We ran r2SCAN on monoclinic CoRhScSi₂ [C2, No. 5] (+1% [100] uniaxial strain) and found that its first-shell Si bond distance (max.) is 2.376 Å and its mean strain normal to the load axis is -0.225 %.
We ran r2SCAN on V12GeAs3 [Fm-3] and found that its a-axis lattice constant is 9.436 Å, its ρ is 7.183 g/cm3 and its mean nearest-neighbor separation is 2.419 Å.
We ran rMGGAC on rhombohedral BrCl₂Rb [R-3m, No. 166] (+1% biaxial strain parallel to (0001)) and found that its electron band mass is 1.41 m₀.
When Au2HgSiS3Se [Cm] is calculated with BEEF-vdW (remark: doubtful: it relaxed to a cell whose proportions differ from the given one's by over 8%), the mh* (harmonic average over directions) is 0.539 m₀.
When monoclinic Ag₂Bi₂CuFr₃ [C2/m, No. 12] is calculated with r2SCAN, the calculated E_gap is 1.15 eV.
We ran PBEsol on hexagonal BCaCo₃Cu [P6/mmm, No. 191] (-1.5% biaxial strain parallel to (0001)) and found that its a-axis lattice constant is 4.917 Å, its cell length c is 6.889 Å, its ρ is 6.704 g/cm3, its mean nearest-neighbor separation is 2.224 Å, its minimum distance from Ca to its nearest neighbors is 2.839 Å and its first-shell Ca bond distance (max.) is 3.444 Å.
We ran PBEsol on orthorhombic N₃Nb₃Ti [Immm, No. 71] and found that its cell volume per atom is 11.4 A^3/atom.
When rhombohedral CrF₆Fr [R-3m, No. 166] (ferromagnetic (10-11) sheets with alternating magnetization) is calculated with PBEsol, the magnetization M is 0.00 μ_B/atom.